Formula & Space group & Theory & Compression modulus [GPa] \\
\hline
K5Bi4InSe2S8 & R-3m & r2SCAN+rVV10 & 45 \\